{"formula": "Fe3Co4Ga2", "sg": "P-3m1", "xc": "PBEsol", "calculated band gap [eV]": 0.0}